{"formula": "hexagonal YSi2", "xc": "HSE06 hybrid DFT", "electronic DOS in a window of about ±0.4 eV centered on the Fermi energy [states/eV per atom]": 0.440}
{"formula": "Hf3Ca2O8", "sg": "C2/m, #12", "case": "(110)-oriented surface, 10.9 Å slab", "xc": "MACE-MPA-0 (machine-learned potential)", "surface energy γ [J m-2]": 1.03}
{"formula": "wurtzite MgSe", "sg": "P63mc", "case": "Si substituting for Se, 1 in 36", "xc": "SOGGA", "net spin magnetic moment per cell [Bohr magnetons]": 2.004, "maximum site-projected spin moment [Bohr magnetons]": 0.405}
{"formula": "Hf2CN4", "sg": "P-3m1, #164", "case": "(11-20)-oriented surface, 7.0 Å slab", "xc": "mTASK", "computed minimum direct band gap [eV]": 3.451}
{"formula": "Ag11CuTi4", "sg": "Pm-3m, #221", "xc": "GGA-PBEsol", "remark": "doubtful: the cell and its end members may not have kept one structure", "TiCu3–TiAg3 mixing energy (Fm-3m endmembers as reference) [meV atom⁻¹]": 18.52}
{"formula": "Ni5Si", "case": "thin (010)-oriented layer, t ≈ 11 Å, outermost Ni atoms replaced with Pt", "xc": "HSE06 hybrid DFT", "remark": "doubtful", "workfunction [eV]": 4.98}
{"formula": "InAu2Ni", "sg": "I4/mmm, #139", "case": "(100)-oriented surface, 8.1 Å slab", "xc": "BEEF-vdW", "workfunction [eV]": 4.83}
{"formula": "ZnMg2As2", "sg": "P3m1, #156", "xc": "PBEsol+D3(BJ)", "computed largest gap near EF [eV]": 0.450, "computed energy gap between occupied and unoccupied states [eV]": 0.450}
{"formula": "FeB-type ZrGe", "xc": "TM", "electronic DOS in a window of about ±0.4 eV centered on the Fermi energy [states/eV per atom]": 0.314}
{"formula": "stannite-type ZnCu2SiTe4", "case": "Sn-for-Te substitution, 1-in-16 replacement", "xc": "HSE06 hybrid DFT", "substitution energy [eV]": 2.20}
{"formula": "L12-ordered Pt3Cr", "case": "(311)-oriented surface, 5.8 Å slab", "xc": "vdW-DF-cx", "remark": "doubtful: it includes the strain energy of another functional's geometry", "surface energy γ [J m-2]": 2.74}
{"formula": "Co5Fe", "sg": "P4/mmm, #123", "xc": "PBEsol+DMFT", "computed energy band gap [eV]": 0.00}
{"formula": "AlCu5Ti6", "sg": "P4mm, #99", "case": "neutral Cu vacancy (site 1 of 5), 48-atom cell, chemical potentials of the pure elements", "xc": "r2SCAN meta-GGA", "formation enthalpy [eV]": 1.32}
{"formula": "GaMnGe", "sg": "P4/nmm, #129", "expt.": "ordered moment = 1.66 μB (Cu2Sb type, for Mn, M(I) site)", "xc": "GGA-PBEsol", "electronic DOS in a window of about ±0.4 eV centered on the Fermi energy [states/eV per atom]": 0.592, "spin polarization P close to the Fermi level [%]": -40.09, "maximum site-projected spin moment [Bohr magnetons]": 1.772}
{"formula": "CsHg", "sg": "P-1", "case": "Cd substituting for Hg (9-fold site), 1 in 16", "xc": "rev-vdW-DF2", "remark": "doubtful: it includes the strain energy of another functional's geometry", "substitution energy [eV]": 0.36}
{"formula": "Sc3Pt2Ag3", "sg": "P-62m", "xc": "rev-vdW-DF2", "electronic DOS in a window of about ±0.4 eV centered on the Fermi energy [states/eV per atom]": 0.600}